Task: estimate the r²SCAN result for SrZn3Al [I4mm].
Answer: density of states N(E) averaged over approximately EF ± 0.2 eV 0.435 states/eV per atom, polarization-averaged intraband plasma energy 6.075 eV, Drude ħω_p (ab-plane component) 5.979 eV, ħω_p,c 6.262 eV, direction-averaged ρλ 11.31 10⁻¹⁶ Ω m² and ab-plane ρ × λ 10.93 10⁻¹⁶ Ω m²

Task: estimate the LDA result for CdSiN2 [R-3m].
Answer: density of states N(E) averaged over approximately EF ± 0.2 eV 0.198 states/eV per atom and ⟨vF⟩ 2.558 10⁵ m/s